Computed values

Calculations on the band of the symmetric Mo-O stretch of O bonded to three Mo (mixed with the motion of the slab's own bonds; 8 modes per cell) on Mo(110), with half a layer of O in threefold hollows (2×1) (1.1 nm² per periodic cell) with DFT (PBEsol) (remark: such values missed their lab check in r2SCAN+rVV10) yield a harmonic wavenumber (intensity-weighted mean) of 594 cm-1. Calculations on the gas-phase reaction CBr2 → CBr + Br with a collision-limit estimate on ωB97M(2)//PBE0-D3(BJ) (remark: not checked against measurements) yield a log10 of an upper bound on the high-pressure rate constant in s⁻¹ (200 °C) of -12.9, a log10 of an upper bound on the high-pressure rate constant in s⁻¹ (300 °C) of -7.8 and a log10 of an upper bound on the high-pressure rate constant in s⁻¹ (400 °C) of -4.3.